## hydroxylated α-cristobalite SiO₂(101) with 4.9 single silanols per nm², etch step (*CH2)(*O)2SiF + HF(g) → (*O)2SiF2 + *CH3 (HF breaking the Si-C back bond; CH2 in place of one of the site's O neighbours), 1.63 nm² supercell
transition-state theory on ωB97M-V//r2SCAN+rVV10 results
remark: r2SCAN+rVV10 missed its lab check on barriers
log10 of the pseudo-first-order rate constant in s⁻¹ per free site, from the gas at 1 Torr and 25 °C: -27.5
log10 of the pseudo-first-order rate constant in s⁻¹ per free site, from the gas at 1 Torr and 250 °C: -14.7
log10 of the pseudo-first-order rate constant in s⁻¹ per free site, from the gas at 1 Torr and 600 °C: -7.8
log10(k/s⁻¹) from the adsorbed state at 25 °C: -27.3
log10(k/s⁻¹) from the adsorbed state at 250 °C: -10.1
log10(k/s⁻¹) from the adsorbed state at 600 °C: -1.0

## (111) surface of silicon with every outermost atom terminated by a single hydrogen atom, etch step (*Si)SiI3 + H2O(g) → *SiH + SiI3(OH)(g) (H2O breaking the last Si-Si back bond), cell area 1.15 nm²
transition-state theory on rev-vdW-DF2//r2SCAN+rVV10 results
remark: r2SCAN+rVV10 missed its lab check on barriers; a lower path may exist
common logarithm of the rate in s⁻¹ per empty site for crossing the barrier from the gas at 1 Torr and 25 °C: -24.4
common logarithm of the rate in s⁻¹ per empty site for crossing the barrier from the gas at 1 Torr and 250 °C: -13.0
common logarithm of the rate in s⁻¹ per empty site for crossing the barrier from the gas at 1 Torr and 600 °C: -6.7
log10(k/s⁻¹) for barrier crossing from the adsorbed state at 25 °C: -19.0
log10(k/s⁻¹) for barrier crossing from the adsorbed state at 250 °C: -6.5